hydroxylated α-cristobalite SiO2(101) (single silanols, 4.9 OH/nm²), band of the rock of CH3 bonded to Si (the highest in wavenumber of 3 such; 3 modes per cell) at the reacting site before the step O-SiMe3* + WF6 → O-WF5* + SiMe3F (earlier: SiMe3(NMe2) binds at O-H and loses NMe2 as HNMe2), 1.6 nm² per periodic cell / PBEsol (remark: such values missed their lab check in r2SCAN+rVV10) / intensity-weighted band centre (harmonic): 831 cm⁻¹